Calculated properties

We ran DFT (PBEsol) on a lithium substitutional (LiGe) in alpha-germanium (q = -3, off-site relaxation to a geometry resembling Li_i + neighboring vacancy) (remark: rough, as its electronic state depends on the k-points; the host's gap nearly or wholly closes in this functional; rough, as a distortion around the defect is nearly unstable; the force constants are rough; sensitive to a small gap between the defect's levels) and found that its minimum principal value of the onsite force-constant tensor Φ$_{ii}$ of the lithium atom is 2.5 eV/Å², its on-site IFC of Li (intermediate axis) is 3.3 eV/Å² and its on-site force constant of Li along the stiffest direction is 3.4 eV/Å².

We ran HSE06 hybrid DFT on a lithium substitutional (LiSi) in diamond cubic elemental silicon (charge state -1, 2 unpaired electrons) (remark: rough, as its electronic state depends on the k-points; rough, as an atom is too loosely held to be harmonic) and found that its minimum principal value of the onsite force-constant tensor Φ$_{ii}$ of the lithium atom is 3.2 eV/Å², its on-site IFC of Li (intermediate axis) is 3.2 eV/Å² and its on-site force constant of Li along the stiffest direction is 6.3 eV/Å².

When a lithium-for-gallium substitution (LiGa) in zincblende gallium monoarsenide [No. 216] (charge state -2) is calculated with r2SCAN meta-GGA, the onsite force constant Φ$_{ii}$ of the lithium atom along any direction is 4.8 eV/Å².

When lithium in an interstitial position (Li$_\text{i}$) in zincblende carborundum (charge state +1) is calculated with DFT (PBEsol), the onsite force constant Φ$_{ii}$ of the lithium atom along any direction is 14.1 eV/Å².

When Li on Be's site in wurtzite BeO [P63mc] (charge -1) is calculated with DFT (PBEsol), the minimum principal value of the onsite force-constant tensor Φ$_{ii}$ of the lithium atom is 9.0 eV/Å², the on-site IFC of Li (intermediate axis) is 10.3 eV/Å² and the on-site force constant of Li along the stiffest direction is 10.3 eV/Å².

We ran r2SCAN meta-GGA on lithium in an interstitial position (Li$_\text{i}$) in monoclinic gallium sesquioxide (charge state +1) and found that its minimum principal value of the onsite force-constant tensor Φ$_{ii}$ of the lithium atom is 3.1 eV/Å², its on-site IFC of Li (intermediate axis) is 6.2 eV/Å² and its on-site force constant of Li along the stiffest direction is 16.7 eV/Å².